TiW2NbSi4 [Pmm2], +0.8% uniaxial strain along [100] | revTPSS | average DOS within approximately ±0.2 eV of the Fermi level 0.466 states/eV per atom
orthorhombic Sc2ZrAs2Se2 [Pmmm, no. 47], +1% biaxial strain parallel to (001) | PBE | average DOS within approximately ±0.2 eV of the Fermi level 0.387 states/eV per atom
trigonal tungsten tantalum nitride WTa3N4 [P-3m1, no. 164] | WC | average DOS within approximately ±0.2 eV of the Fermi level 0.237 states/eV per atom
hexagonal ordered Si0.5Sn0.5 [P63/mmc, no. 194] | LAK | average DOS within approximately ±0.2 eV of the Fermi level 0.483 states/eV per atom | average Fermi velocity 9.863 10⁵ m/s
hexagonal chromium molybdenum nitride CrMoN2 [P63/mmc, no. 194] | PBE (remark: doubtful) | average DOS within approximately ±0.2 eV of the Fermi level 0.651 states/eV per atom
cubic silver copper antimonide AgCu2Sb [F-43m, no. 216] | LDA | average DOS within approximately ±0.2 eV of the Fermi level 0.327 states/eV per atom | average Fermi velocity 6.352 10⁵ m/s
hexagonal osmium monosilicide (OsSi) [P63/mmc, no. 194], from an initial WZ structure | LDA (remark: doubtful) | average DOS within approximately ±0.2 eV of the Fermi level 0.429 states/eV per atom
CrB-type vanadium monoboride [Cmcm, no. 63] | PBE | average DOS within approximately ±0.2 eV of the Fermi level 0.306 states/eV per atom | average Fermi velocity 3.871 10⁵ m/s